Calculated properties

compound & symmetry & lab value & theory & result \\
\hline
ZrTcSb & No. 139 & - & r2SCAN meta-GGA & CIE L* 73; CIELAB a* 3; b* -2; C* value in CIELAB color space 3 \\
KAg$_2$VBr$_6$ & No. 1 & - & r2SCAN+U+rVV10 & cell volume per atom 28 Å³/atom \\
Ta2MnFe & P4/mmm & - & r2SCAN meta-GGA & tantalum site moment -0.11 μB; manganese site moment -0.14 μB; iron site moment 1.51 μB \\
Ba$_4$Ag$_2$Au$_5$ & No. 10 & - & r2SCAN meta-GGA & hyperbolic window width 0.00 eV; absorptive part ε$_2$ of the interband dielectric function averaged from 800 to 2500 nm 24 \\
AgFeBr$_4$ & No. 112 & - & r2SCAN+U+rVV10 & energy offset ΔE to the next same-spin valence band 0.01 eV \\
C$_{18}$H$_{24}$K$_2$O$_8$S$_2$ & No. 2 & - & r2SCAN+rVV10 & bulk modulus divided by modulus of rigidity 2.13; longitudinal sound velocity 4.16 km s⁻¹; shear-wave speed c$_s$ 2.24 km s⁻¹; v$_m$ 2.50 km s⁻¹; T$_D$ 349 K; minimum lattice contribution to the thermal conductivity 1.1 W/m·K \\
ClCuDyO₆Te₂ & P2₁/c & - & r2SCAN meta-GGA & Te–O nearest-neighbor distance 1.87 angstrom; Cu–O nearest-neighbor distance 1.91 angstrom; Dy–O nearest-neighbor distance 2.31 angstrom; Cu–Cl nearest-neighbor distance 2.74 angstrom \\
Rb$_3$LaAc$_2$S$_6$ & No. 12 & - & r2SCAN + spin-orbit coupling & valence-band spin-splitting energy 0.00 meV; spin-splitting coefficient α$_{VB}$ 0.00 eV Å; conduction-band spin splitting Δ$_c$ 0.00 meV; conduction-band spin-splitting constant α 0.00 eV Å \\
C$_4$H$_5$O$_3$F$_3$ & No. 2 & - & r2SCAN+rVV10 & average Bader volume per C atom 5.7 Å³; average Bader volume per H atom 4.4 Å³; average Bader volume per O atom 16.4 Å³; average Bader volume per F atom 14.7 Å³ \\
Ba$_2$MgAu$_3$Ga$_4$ & No. 115 & - & r2SCAN meta-GGA & theoretical E$_g$ 0.0 eV \\
potassium hypophosphite (KH$_2$PO$_2$) & No. 15 & - & r2SCAN meta-GGA & electron band mass 1.20 m₀ \\
TlSbBr$_4$ & No. 15 & - & r2SCAN+rVV10 & n(Br 4p) per atom summed over filled states 5.3; VBM-referenced center of mass of the occupied Br 4p partial DOS -1.78 eV \\
FrVI$_3$ & No. 194 & - & HSE06 hybrid DFT & theoretical direct band gap 3.79 eV; theoretical electronic band gap E$_g$ with SOC included 3.65 eV \\
RaSrBiI & R3m & - & r2SCAN + spin-orbit coupling & valence-band spin-splitting energy 0.00 meV; conduction-band spin splitting Δ$_c$ 2 meV; conduction-band spin-splitting constant α 0.15 eV Å \\
Sc$_4$CuAgAu$_2$ & No. 166 & - & r2SCAN meta-GGA & bulk modulus K 105 GPa \\
PdAl$_6$ & No. 63 & - & r2SCAN meta-GGA & ρλ along the worst axis 14.4 ×10⁻¹⁶ Ω m² \\
ZrCoIrGa & No. 216 & - & r2SCAN meta-GGA & cell volume per atom 15 Å³/atom \\
Ce$_3$ScHf$_2$P$_6$ & No. 12 & - & r2SCAN meta-GGA & n(P 3p) per atom summed over filled states 3.8; band center ε_3p − E$_F$ of occupied P states -3.14 eV \\
YbNiCu4 & F-43m & - & r2SCAN meta-GGA & bulk modulus K 121 GPa \\
ZrTi$_2$TaN$_4$ & No. 10 & - & r2SCAN meta-GGA & Ti–N nearest-neighbor distance 2.12 angstrom; Ta–N nearest-neighbor distance 2.20 angstrom; Zr–N nearest-neighbor distance 2.24 angstrom \\
Y$_3$Zn$_3$Ga$_8$ & No. 71 & - & r2SCAN meta-GGA & n(Y 4d) per atom summed over filled states 2.4; band center ε_4d − E$_F$ of occupied Y states -2.56 eV; n(Zn 3d) per atom summed over filled states 9.9; band center ε_3d − E$_F$ of occupied Zn states -7.85 eV; n(Ga 4s) per atom summed over filled states 1.1; band center ε_4s − E$_F$ of occupied Ga states -7.15 eV \\
YPtSn & No. 189 & - & r2SCAN meta-GGA & mean atoms-in-molecules (AIM) charge on Y 1.75 e; mean atoms-in-molecules (AIM) charge on Pt -1.79 e; mean atoms-in-molecules (AIM) charge on Sn 0.04 e \\
LaAg$_3$Ga$_2$ & No. 12 & - & r2SCAN meta-GGA & cell volume per atom 21 Å³/atom \\
CrFe & No. 67 & - & r2SCAN meta-GGA & cell volume per atom 11 Å³/atom \\
HfZr$_3$C$_2$Sb$_2$ & No. 156 & - & r2SCAN meta-GGA & PDOS(E$_F$) of hafnium 5d orbitals per eV per atom of Hf 0.51; PDOS(E$_F$) of zirconium 4d orbitals per eV per atom of Zr 0.59; PDOS(E$_F$) of carbon 2p orbitals per eV per atom of C 0.097; PDOS(E$_F$) of antimony 5s orbitals per eV per atom of Sb 0.024; PDOS(E$_F$) of antimony 5p orbitals per eV per atom of Sb 0.57 \\
BaCa6Mg & R-3m & - & r2SCAN meta-GGA & Ca–Mg nearest-neighbor distance 3.50 angstrom; distance between nearest calcium atoms 3.68 angstrom; Ba–Ca nearest-neighbor distance 3.92 angstrom \\
tin(IV) sulfide (SnS$_2$) & No. 227 & SnS2 (CdI2 type, P-3m1): band gap 2.21 eV (single crystal, 300 K, indirect, allowed transitions, optical absorption) & r2SCAN + spin-orbit coupling & r2SCAN E$_g$ w/ SOC 1.53 eV \\
Zr$_2$TaC$_2$ & No. 15 & - & r2SCAN meta-GGA & single-crystal elastic constant C11 408 GPa; single-crystal elastic constant C12 89.4 GPa; single-crystal elastic constant C13 125 GPa; single-crystal elastic constant C22 311 GPa; single-crystal elastic constant C23 95.0 GPa; single-crystal elastic constant C33 392 GPa \\
columbite-type magnesium metavanadate & - & - & r2SCAN meta-GGA & zz component of the Mg electric-field-gradient tensor in its principal axis system 0.60 ×10²¹ V/m²; EFG asymmetry parameter η at the Mg site 0.10; Mg quadrupolar coupling magnitude 2.89 MHz; position of the highest-frequency peak in the magnesium NQR spectrum 0.866 MHz; zz component of the V electric-field-gradient tensor in its principal axis system 4.51 ×10²¹ V/m²; EFG asymmetry parameter η at the V site 0.41 \\
Ce$_2$Pa$_2$O$_7$ & No. 227 & - & r2SCAN meta-GGA & n(Ce 5d) per atom summed over filled states 1.1; VBM-referenced center of mass of the occupied Ce 5d partial DOS -5.70 eV; n(Ce 4f) per atom summed over filled states 1.2; VBM-referenced center of mass of the occupied Ce 4f partial DOS -0.67 eV; n(Pa 6d) per atom summed over filled states 1.7; VBM-referenced center of mass of the occupied Pa 6d partial DOS -5.49 eV \\
Zn$_6$Ga$_8$Sn & No. 148 & - & r2SCAN meta-GGA & hyperbolic window width 0.00 eV; absorptive part ε$_2$ of the interband dielectric function averaged from 800 to 2500 nm 107 \\
KPa(PO$_4$)$_2$ & No. 147 & - & r2SCAN meta-GGA & E$_{hull}$ 13 meV atom⁻¹; atomisation energy per atom 5.91 eV/atom; density 3.86 g/cm3; DFT+SOC formation energy -2.860 eV/atom \\